Simulation summary

[hybrid DFT (HSE06)] Li2HgSiSSe3 (Cm): ΔE_f = -0.9 eV atom⁻¹
[TM] wurtzite SnC (remark: doubtful: it includes the strain energy of another functional's geometry): ΔE_f = 0.6 eV atom⁻¹